Calculated properties

Calculations on SnHg3S4 (P-43m) with hybrid DFT (HSE06) yield a theoretical smallest direct gap of 1.633 eV and a hole mass (harmonic mean over directions) of 0.916 m_e.